Formula	System	Method	Length of the new O-H bond in the product [Å]
(101) surface of α-cristobalite SiO2 with a single-silanol density of 4.9 nm⁻²	etch step (*O)TiF3 + H2O(g) → *OH + TiF3(OH)(g) (H2O breaking the last Ti-O back bond; once the site has reacted with 2 HF; Ti in place of the reacting Si atom; the site also has a dative bond to *OH), A_cell = 1.63 nm²	r2SCAN+rVV10	0.98